Calculated properties

r2SCAN+D3(BJ) run on TiHf4SSe9 [Cm], ultrathin sheet, N = 2 layers (remark: doubtful: differences from other cells or methods may come from unequal k-meshes, smearings or other settings) finished: energy of cleavage = 0.39 J m⁻²
HSE06 run on RuLaBa2O6 [P-1], point defect Sc_Ba, site fraction 1/6 (remark: not the ground state; doubtful) finished: computed widest band gap in the vicinity of the Fermi level = 0.795 eV
r2SCAN run on Sc2SiS [Cmcm], neutral Sc vacancy (7-fold site), 32-atom cell, from the pure elements finished: formation energy = 2.88 eV
PBEsol run on Al8Fe5 [I-43m], point defect Sn_Fe (12-fold site), site fraction 1/10 finished: density of electronic states g(E) within roughly 0.4 eV on either side of the Fermi level = 0.542 states/eV per atom, electron spin polarization in an energy window around E_F = -14.89 %, net spin magnetic moment per cell = 8.993 Bohr magnetons, maximum site-projected spin moment = 1.644 Bohr magnetons
r2SCAN run on titanium monoxide (TiO) [P-62m], point defect Rh_Ti (3-fold site), site fraction 1/18 finished: unit-cell parameter a = 4.980 Å, c-axis lattice parameter = 2.880 Å, average bond length at the dopant site (3 nearest neighbors) = 2.179 Å, change in cell volume per atom = 0.522 %
PBEsol run on PbMgKCs [P21/m] finished: bulk elastic modulus = 11 GPa
PBEsol run on Mo2P3As [Cm], neutral point defect Va_As, 36 atoms per supercell finished: density of electronic states g(E) within roughly 0.4 eV on either side of the Fermi level = 0.335 states/eV per atom
LDA run on Ni3Co4Ru [P4/mmm] finished: magnetization M = 0.84 μB per atom
PET-MAD-S 1.6 (machine-learned potential) run on Pt4Sr3Ge2 [C2/m], (001) surface plane, d_slab = 8.5 Å finished: γ_surf = 0.74 J m⁻²
r2SCAN run on MnMo2V6 [C2/m] finished: unit-cell parameter a = 8.786 Å, b-axis lattice constant = 4.317 Å, c-axis lattice parameter = 7.689 Å, density ρ = 7.626 g/cc, avg. NN distance r_NN = 2.517 Å, ∠(a, c) of the conventional cell = 124.4 deg
PBEsol run on CdTlAsBr6 [P312], (11-20) surface plane, d_slab = 3.5 Å finished: CBM depth below vacuum = 4.24 eV
HISS run on brownmillerite-type dicalcium aluminate, point defect Rh_Ca, site fraction 1/8 finished: computed widest band gap in the vicinity of the Fermi level = 4.719 eV, computed occupied-unoccupied gap = 4.719 eV, net spin magnetic moment per cell = 1 Bohr magnetons, maximum site-projected spin moment = 0.682 Bohr magnetons
HSE06 run on Al5NiCo4 [P4/mmm], (110) surface plane, d_slab = 4.0 Å finished: workfunction = 4.66 eV
LDA run on L12 Ni3Ge [Pm-3m], (111) surface plane, d_slab = 6.1 Å finished: density of electronic states g(E) within roughly 0.2 eV on either side of the Fermi level = 1.255 states/eV per atom
PBEsol run on Zn2AgLa [Fm-3m], (110) surface plane, d_slab = 9.7 Å finished: density of electronic states g(E) within roughly 0.2 eV on either side of the Fermi level = 0.819 states/eV per atom
r2SCAN run on Ni2Se3S, neutral point defect Ni_Se (site 3 of 3) in a sheet, 36 atoms per supercell finished: computed occupied-unoccupied gap = 0.000 eV